{"compound": "Ni3Sn2Bi2", "space_group": "Cm", "system": "under 9 GPa", "method": "DFT (PBEsol)", "distance from Bi to its farthest first-shell neighbor [Å]": 2.733, "volumetric strain [%]": -7.145}
{"compound": "CaBiI", "space_group": "Fmmm", "method": "DFT (PBE)", "distance from Bi to its farthest first-shell neighbor [Å]": 3.101}
{"compound": "In2SbBi", "space_group": "P21/m", "system": "+1.6% equibiaxial strain in (001)", "method": "DFT (PBEsol)", "distance from Bi to its farthest first-shell neighbor [Å]": 3.108, "strain along the (001) plane normal [%]": -1.649}
{"compound": "BiSeI", "space_group": "Pnma", "system": "uniaxially strained by +1.6% along [010]", "method": "PBE+D3(BJ)", "distance from Bi to its farthest first-shell neighbor [Å]": 2.872, "mean ε_trans [%]": -0.550}
{"compound": "AgBiPCl", "space_group": "Pmn21", "system": "uniaxially strained by -0.75% along [100]", "method": "PBE+D3(BJ)", "distance from Bi to its farthest first-shell neighbor [Å]": 3.196, "mean ε_trans [%]": 0.255}
{"compound": "BiAsSb6Se12", "space_group": "Pm", "system": "+0.5% equibiaxial strain in (001)", "method": "PBE+D3(BJ)", "distance from Bi to its farthest first-shell neighbor [Å]": 2.974, "strain along the (001) plane normal [%]": -0.523}
{"compound": "GeBiSbTe4", "space_group": "C2/m", "system": "-1% equibiaxial strain in (001)", "method": "DFT (PBE)", "distance from Bi to its farthest first-shell neighbor [Å]": 3.355, "strain along the (001) plane normal [%]": 0.959}
{"compound": "BiSbTe3", "space_group": "Cc", "system": "at 1 GPa", "method": "DFT (PBE)", "distance from Bi to its farthest first-shell neighbor [Å]": 3.615, "volumetric strain [%]": -5.188}
{"compound": "Ni2GaBi", "space_group": "Pmc21", "system": "uniaxially strained by +1.2% along [001]", "method": "DFT (PBEsol)", "distance from Bi to its farthest first-shell neighbor [Å]": 2.676, "mean ε_trans [%]": -0.534}
{"compound": "BiVS4", "space_group": "P2/m", "system": "-1.5% uniaxial strain along [010]", "method": "PBE+D3(BJ)", "distance from Bi to its farthest first-shell neighbor [Å]": 2.719, "mean ε_trans [%]": 0.344}
{"compound": "beta-BiPd", "method": "DFT (PBE)", "distance from Bi to its farthest first-shell neighbor [Å]": 3.323}
{"compound": "Bi4AsO4Br", "space_group": "C2/m", "system": "at 2 GPa", "method": "DFT (PBE)", "distance from Bi to its farthest first-shell neighbor [Å]": 2.407, "volumetric strain [%]": -3.925}
{"compound": "Cu2BiSbS4", "space_group": "P21/m", "system": "uniaxially strained by -2.4% along [010]", "method": "DFT (PBE)", "distance from Bi to its farthest first-shell neighbor [Å]": 2.675, "mean ε_trans [%]": 0.737}
{"compound": "Bi3V3N8", "space_group": "Pm", "system": "uniaxially strained by -1.2% along [100]", "method": "DFT (PBE)", "distance from Bi to its farthest first-shell neighbor [Å]": 2.310, "mean ε_trans [%]": 0.153}
{"compound": "ordered Bi2Te1.5S0.5Se", "space_group": "Pm", "system": "uniaxially strained by -3% along [001]", "method": "PBE+D3(BJ)", "distance from Bi to its farthest first-shell neighbor [Å]": 3.261, "mean ε_trans [%]": 0.844}
{"compound": "Bi4Sb2Te9", "space_group": "C2/m", "system": "+1.5% equibiaxial strain in (001)", "method": "PBE+D3(BJ)", "distance from Bi to its farthest first-shell neighbor [Å]": 3.257, "strain along the (001) plane normal [%]": -1.662}
{"compound": "Li3Al2Bi2", "space_group": "C2/m", "system": "+1% equibiaxial strain in (010)", "method": "DFT (PBEsol)", "distance from Bi to its farthest first-shell neighbor [Å]": 2.998, "strain along the (010) plane normal [%]": -0.454}
{"compound": "GdFeO3-type BiNiO3", "system": "+1% equibiaxial strain in (001)", "method": "DFT-LDA", "distance from Bi to its farthest first-shell neighbor [Å]": 2.556, "strain along the (001) plane normal [%]": -1.226}
{"compound": "Bi2Se3", "space_group": "Pnma", "system": "at 6 GPa", "method": "DFT-LDA", "distance from Bi to its farthest first-shell neighbor [Å]": 3.135, "volumetric strain [%]": -9.472}
{"compound": "LiBi8InTe14", "space_group": "P2/m", "system": "uniaxially strained by -3% along [010]", "method": "PBE+D3(BJ)", "distance from Bi to its farthest first-shell neighbor [Å]": 3.298, "mean ε_trans [%]": 0.953}
{"compound": "BiSbAs2O10", "space_group": "P-1", "system": "+2% equibiaxial strain in (100)", "method": "DFT (PBE)", "distance from Bi to its farthest first-shell neighbor [Å]": 2.201, "strain along the (100) plane normal [%]": -0.961}
{"compound": "Bi-IV", "space_group": "Cmce", "system": "-0.5% equibiaxial strain in (100)", "method": "DFT (PBEsol)", "distance from Bi to its farthest first-shell neighbor [Å]": 3.721, "strain along the (100) plane normal [%]": 0.567}
{"compound": "Ba8NBi4F", "space_group": "C2/m", "system": "uniaxially strained by +1% along [001]", "method": "DFT-LDA", "distance from Bi to its farthest first-shell neighbor [Å]": 3.867, "mean ε_trans [%]": -0.205}
{"compound": "TaBiV2O10", "space_group": "Pm", "system": "under 4 GPa", "method": "DFT (PBE)", "distance from Bi to its farthest first-shell neighbor [Å]": 2.299, "volumetric strain [%]": -3.224}
{"compound": "K2AgBi", "space_group": "Cmcm", "system": "uniaxially strained by +1.5% along [100]", "method": "DFT (PBE)", "distance from Bi to its farthest first-shell neighbor [Å]": 2.819, "mean ε_trans [%]": -0.207}
{"compound": "BiInO3", "space_group": "Pnma", "system": "+1% biaxial strain in the (001) plane", "method": "DFT (PBE)", "distance from Bi to its farthest first-shell neighbor [Å]": 2.288, "strain along the (001) plane normal [%]": -0.927}
{"compound": "Ba2BiTaO6", "space_group": "Pmm2", "system": "+3% equibiaxial strain in (001)", "method": "DFT (PBE)", "distance from Bi to its farthest first-shell neighbor [Å]": 2.489, "strain along the (001) plane normal [%]": -5.146}
{"compound": "demicheleite-(Br) (BiSBr)", "space_group": "Pnma", "system": "+2.25% uniaxial strain along [010]", "method": "PBE+D3(BJ)", "distance from Bi to its farthest first-shell neighbor [Å]": 3.048, "mean ε_trans [%]": -0.871}
{"compound": "NbBi2O6", "space_group": "Pbca", "system": "under 5 GPa", "method": "r2SCAN meta-GGA", "distance from Bi to its farthest first-shell neighbor [Å]": 2.654, "volumetric strain [%]": -6.407}
{"compound": "BiPF10", "space_group": "P-1", "system": "+2% equibiaxial strain in (010)", "method": "PBE+D3(BJ)", "distance from Bi to its farthest first-shell neighbor [Å]": 2.228, "strain along the (010) plane normal [%]": -1.232}